ωB97M-V//r²SCAN+rVV10 predicts that MoOCl4(ads) on surface-fluorinated α-phase Al2O3(0001) with 15.3 bridging F per 100 Å² (molecular adsorption, coverage 0.73 nm⁻²) (remark: not checked against measurements) has an E_slab+ads − E_slab − E_ads,free of -0.51 eV.

r²SCAN+rVV10 predicts that (Ca, Si)-codoped w-AlN with Ca on 8.33% and Si on 8.33% of cation sites ((0001) film, 0% epitaxial strain, one Al40Ca4Si4N48 SQS supercell, single-domain state) (remark: not checked against measurements) has a piezoelectric coefficient e33 of 1.52 C m⁻², a piezoelectric coefficient e31 of -0.53 C m⁻², a piezoelectric coefficient e15 of -0.37 C m⁻² and an e31,f piezoelectric coefficient of a substrate-clamped film of -1.04 C m⁻².

transition-state theory on HSE06-D3(BJ)//r²SCAN+rVV10 predicts that HfCl4 adsorbed on a full inhibitor layer of bis(dimethylamino)dimethylsilane (bound by SiMe2(NMe2)2 + 2 H* → SiC4H13N* + C2H7N; 2.0 per nm²), less one molecule per cell, on native oxide of tungsten, modeled as amorphous WO3 with 4.1 OH per nm² (in-plane cell area 1.46 nm²) (remark: not checked against measurements; one patch of a glass that a learned potential made; with estimated vibrations) has an Arrhenius activation energy E_a,des for desorption of the intact molecule, T = 250 °C of 2.07 eV, a log10 of the molecular desorption rate constant in s⁻¹ at 150 °C of -6.9, a log10 of the molecular desorption rate constant in s⁻¹ at 250 °C of -2.1 and a log10 of the molecular desorption rate constant in s⁻¹ at 350 °C of 1.1.

r²SCAN+rVV10 predicts that an V(110) substrate with a pseudomorphic Ir coating (3-monolayer film) (remark: the slab's magnetism may be an artefact) has a workfunction of 5.62 eV, a shortest interfacial bond length to substrate V of 2.55 Å, a QTAIM (Bader) charge per atom of the first layer of -0.48 e, an absolute Hirshfeld spin moment per atom of the top layer of 0.12 μ_B and a surface d-band center vs. E_F, top layer of -2.37 eV.